Calculated properties

crystal & space group & case & functional & remark & specific surface energy [J/m2] \\
\hline
Ba$_{3}$Mg$_{2}$As$_{2}$F$_{4}$ (103) surface & I4/mmm & - & r2SCAN meta-GGA & - & 0.6 \\
BiScTeO$_{6}$ (11-24) surface & P-31c & - & r2SCAN meta-GGA & - & 1.0 \\
AlAsO$_{4}$ (010) surface & Cmmm & - & r2SCAN meta-GGA & - & 0.7 \\
K$_{2}$MgTiSi$_{2}$ (001) surface & P-4m2 & - & r2SCAN meta-GGA & - & 0.1 \\
Sc$_{3}$MgC (310) surface & Pm-3m & - & r2SCAN meta-GGA & - & 1.5 \\
In$_{5}$AsP$_{4}$ (100) surface & Cmc2$_{1}$ & - & r2SCAN+rVV10 & - & 0.7 \\
Si$_{11}$As$_{4}$ (211) surface & F-43m & - & r2SCAN meta-GGA & may be polar & 1.2 \\
KY2BiAl2Ti2O12 & P1 & (1-11) surface & r2SCAN meta-GGA & - & 1.1 \\